DFT results

| Compound | Space group | Method | DOS within ~0.4 eV of E_F [states/eV per atom] | Largest on-site spin moment [μ_B] |
|---|---|---|---|---|
| LaCuNb2O7Cl | P4/mmm | TPSS | 0.187 | 0.000 |